Calculated properties

According to DFT-r2SCAN, AgZnAl6 (Amm2) (remark: metallic, and in good metals electrons carry most of the heat) has a bulk-to-shear modulus ratio of 2.97, a speed of longitudinal sound waves of 5.56 km s⁻¹, a transverse speed of sound of 2.68 km s⁻¹, an average sound velocity of 3.02 km s⁻¹, a Debye temperature of 356 K and a minimum lattice thermal conductivity of 0.96 W/m·K. According to DFT-r2SCAN, SrPtTeO6 (P312) has a bulk-to-shear modulus ratio of 2.25, a speed of longitudinal sound waves of 5.11 km s⁻¹, a transverse speed of sound of 2.70 km s⁻¹, an average sound velocity of 3.02 km s⁻¹, a Debye temperature of 371 K and a minimum lattice thermal conductivity of 1.0 W/m·K. At the r2SCAN+rVV10 level, BaTaSe3 (P63/mmc) (remark: metallic, and in good metals electrons carry most of the heat) shows a bulk-to-shear modulus ratio of 4.27, a speed of longitudinal sound waves of 3.13 km s⁻¹, a transverse speed of sound of 1.32 km s⁻¹, an average sound velocity of 1.50 km s⁻¹, a Debye temperature of 150 K and a minimum lattice thermal conductivity of 0.37 W/m·K. According to DFT-r2SCAN, Ba3In4Al2 (C2/m) (remark: metallic, and in good metals electrons carry most of the heat) has a bulk-to-shear modulus ratio of 1.48, a speed of longitudinal sound waves of 3.68 km s⁻¹, a transverse speed of sound of 2.19 km s⁻¹, an average sound velocity of 2.43 km s⁻¹, a Debye temperature of 222 K and a minimum lattice thermal conductivity of 0.42 W/m·K. According to DFT-r2SCAN, HfTa2P (Cmcm) (remark: metallic, and in good metals electrons carry most of the heat) has a bulk-to-shear modulus ratio of 1.82, a speed of longitudinal sound waves of 4.98 km s⁻¹, a transverse speed of sound of 2.80 km s⁻¹, an average sound velocity of 3.12 km s⁻¹, a Debye temperature of 360 K and a minimum lattice thermal conductivity of 0.88 W/m·K. At the DFT-r2SCAN level, YCuS2 (P2/m) shows a bulk-to-shear modulus ratio of 1.96, a speed of longitudinal sound waves of 5.21 km s⁻¹, a transverse speed of sound of 2.87 km s⁻¹, an average sound velocity of 3.20 km s⁻¹, a Debye temperature of 349 K and a minimum lattice thermal conductivity of 0.82 W/m·K. At the r2SCAN+U level, CoGa2GeO6 (C2/c) shows a bulk-to-shear modulus ratio of 2.40, a speed of longitudinal sound waves of 7.09 km s⁻¹, a transverse speed of sound of 3.67 km s⁻¹, an average sound velocity of 4.10 km s⁻¹, a Debye temperature of 557 K and a minimum lattice thermal conductivity of 1.7 W/m·K. At the DFT-r2SCAN level, ZrMnCoP2 (I-4m2) (remark: metallic, and in good metals electrons carry most of the heat) shows a bulk-to-shear modulus ratio of 1.75, a speed of longitudinal sound waves of 7.35 km s⁻¹, a transverse speed of sound of 4.19 km s⁻¹, an average sound velocity of 4.66 km s⁻¹, a Debye temperature of 593 K and a minimum lattice thermal conductivity of 1.6 W/m·K. According to r2SCAN+rVV10, SrPdCl6 (R-3m) has a bulk-to-shear modulus ratio of 2.80, a speed of longitudinal sound waves of 3.16 km s⁻¹, a transverse speed of sound of 1.55 km s⁻¹, an average sound velocity of 1.74 km s⁻¹, a Debye temperature of 178 K and a minimum lattice thermal conductivity of 0.41 W/m·K. At the DFT-r2SCAN level, praseodymium zirconate pyrochlore shows a bulk-to-shear modulus ratio of 1.87, a speed of longitudinal sound waves of 6.97 km s⁻¹, a transverse speed of sound of 3.89 km s⁻¹, an average sound velocity of 4.33 km s⁻¹, a Debye temperature of 533 K and a minimum lattice thermal conductivity of 1.4 W/m·K. At the DFT-r2SCAN level, LaCuZnP2 (P3m1) shows a bulk-to-shear modulus ratio of 2.25, a speed of longitudinal sound waves of 5.03 km s⁻¹, a transverse speed of sound of 2.66 km s⁻¹, an average sound velocity of 2.97 km s⁻¹, a Debye temperature of 329 K and a minimum lattice thermal conductivity of 0.80 W/m·K. At the DFT-r2SCAN level, HfZr3Co2 (Fmm2) (remark: metallic, and in good metals electrons carry most of the heat) shows a bulk-to-shear modulus ratio of 3.48, a speed of longitudinal sound waves of 4.30 km s⁻¹, a transverse speed of sound of 1.96 km s⁻¹, an average sound velocity of 2.21 km s⁻¹, a Debye temperature of 249 K and a minimum lattice thermal conductivity of 0.65 W/m·K. At the DFT-r2SCAN level, Sr2Ag3 (Cmcm) (remark: metallic, and in good metals electrons carry most of the heat) shows a bulk-to-shear modulus ratio of 2.40, a speed of longitudinal sound waves of 3.09 km s⁻¹, a transverse speed of sound of 1.60 km s⁻¹, an average sound velocity of 1.79 km s⁻¹, a Debye temperature of 174 K and a minimum lattice thermal conductivity of 0.37 W/m·K. At the r2SCAN+U level, BaCoRuO5 (P-1) shows a bulk-to-shear modulus ratio of 1.63, a speed of longitudinal sound waves of 5.18 km s⁻¹, a transverse speed of sound of 3.01 km s⁻¹, an average sound velocity of 3.34 km s⁻¹, a Debye temperature of 423 K and a minimum lattice thermal conductivity of 1.1 W/m·K. At the r2SCAN+U level, Ni2CoV2O8 (Cmce) shows a bulk-to-shear modulus ratio of 2.05, a speed of longitudinal sound waves of 6.90 km s⁻¹, a transverse speed of sound of 3.75 km s⁻¹, an average sound velocity of 4.19 km s⁻¹, a Debye temperature of 564 K and a minimum lattice thermal conductivity of 1.6 W/m·K. At the DFT-r2SCAN level, lithium sodalite (Li4Al3Si3O12Cl) shows a bulk-to-shear modulus ratio of 1.60, a speed of longitudinal sound waves of 6.77 km s⁻¹, a transverse speed of sound of 3.95 km s⁻¹, an average sound velocity of 4.38 km s⁻¹, a Debye temperature of 555 K and a minimum lattice thermal conductivity of 1.5 W/m·K.